- TiTaNb₅Ru₇ (Amm2), ε_[100] = +1%, uniaxial: PBE longest distance from Ru to its first shell of neighbours 3.113 Å, mean transverse strain -0.318 %
- TaVCo6 (P-6m2): r²SCAN density of states within about 0.2 eV of the Fermi level 0.803 states/eV per atom
- Ge₃SSeTe (Cm), ε_[001] = +0.8%, uniaxial: HSE06@PBE calculated band gap 0.2 eV
- W₄S₅Se₃ (P3m1), -2% (0001) biaxial strain: PET-OMAD-S+D3(BJ) (machine-learned potential) energy relative to the unstrained cell 13.54 meV/atom, mean in-plane stress, positive in tension -6.429 GPa
- TaW₂Ge₃Si₃ (I4mm): MS2 (remark: doubtful: it includes the strain energy of another functional's geometry) energy of formation -0.2 eV per atom
- SnSi₂Ge₃ (Imm2), +2.4% (001) biaxial strain: GFN1-xTB (tight binding) volume 25 Å³ per atom
- Nb₃Ti₂Ge₃ (P6₃/mcm): WC density of states within about 0.4 eV of the Fermi level 0.879 states/eV per atom
- AlB₂N₃ (Cmc2₁), at 4 GPa: r²SCAN longest distance from Al to its first shell of neighbours 1.851 Å, change in volume -1.323 %
- SnSi₁₁ (C2): r2SCAN+rVV10 hole mass (harmonic mean over directions) 0.211 m_e
- PbSi₄C₅ (R3m): GFN1-xTB (tight binding) mean electron mass 0.73 electron masses
- La4Se3S (Pm-3m): rev-vdW-DF2 calculated band gap 0.0 eV
- Hf₂ZrSiO₈ (I4̄m2), ε_biax = +1.5% in the (001) plane, all other strains zero: HSE06 calculated smallest direct gap 5.945 eV